First-principles data

HSE06-D3//r2SCAN+rVV10 run on atomic H adsorbed on α-quartz SiO2(0001) with 9.7 geminal silanols per nm², coverage 0.70 per nm² (remark: the same calculation in r2SCAN+rVV10 missed its lab check) finished: adsorption energy (negative if bound) = -0.03 eV, adsorption energy (against half a free H2 molecule) = 2.23 eV
ωB97M-V//r2SCAN+rVV10 run on atomic F adsorbed on Si(100)-(2×1), with one Cl on each dimer atom, coverage 0.85 per nm² (remark: not checked against measurements; a bond of the surface opens) finished: adsorption energy (negative if bound) = -3.69 eV, adsorption energy (against half a free F2 molecule) = -2.88 eV